DFT results

harmonic transition-state theory on optB88-vdW//rev-vdW-DF2 run on RhCl(PF3)2(ads) → RhCl(PF3)(ads) + PF3(ads) on Si-covered Rh(111), initial Si coverage 10.2 atoms nm⁻², slab cell with a surface area of 1.57 nm² (remark: the same calculation in rev-vdW-DF2 missed its lab check on clean surfaces' barriers; an adsorbed state may be short-lived; it may split as it lands; the surface itself rearranges; only an estimate, as no saddle converged; may be too fast, as any rise to the separated fragments isn't counted) finished: log10 of the forward rate coefficient in s⁻¹ at 200 °C = 6.6, log10 of the forward rate coefficient in s⁻¹ at 300 °C = 7.5, log10 of the forward rate coefficient in s⁻¹ at 400 °C = 8.2
harmonic transition-state theory on r2SCAN+rVV10//rev-vdW-DF2 run on elementary step CH2CC* + * → CH2* + C2* on Mo(111) (remark: the same calculation in rev-vdW-DF2 missed its lab check on barriers) finished: log10 of the forward rate coefficient in s⁻¹ at 200 °C = 5.2, log10 of the forward rate coefficient in s⁻¹ at 300 °C = 6.6, log10 of the forward rate coefficient in s⁻¹ at 400 °C = 7.5, log10(k_rev/s⁻¹) at 300 °C, per site at unit coverages = 4.4
harmonic transition-state theory on RPBE//rev-vdW-DF2 run on elementary step cyclo[CCHCHCHCHCH]* → cyclo[CCCHCHCHCH]* + H* on the Ru(10-15) surface finished: log10 of the forward rate coefficient in s⁻¹ at 200 °C = 6.1, log10 of the forward rate coefficient in s⁻¹ at 300 °C = 7.4, log10 of the forward rate coefficient in s⁻¹ at 400 °C = 8.3, log10(k_rev/s⁻¹) at 300 °C, per site at unit coverages = 6.8
harmonic transition-state theory on RPBE//rev-vdW-DF2 run on surface reaction AlF3_ads → AlF2_ads + F_ads on single-crystal Ir(111) finished: log10 of the forward rate coefficient in s⁻¹ at 200 °C = 1.7, log10 of the forward rate coefficient in s⁻¹ at 300 °C = 3.7, log10 of the forward rate coefficient in s⁻¹ at 400 °C = 5.1, log10(k_rev/s⁻¹) at 300 °C, per site at unit coverages = 11.3, log10 of the reaction probability per gas-surface collision at 300 °C = -9.1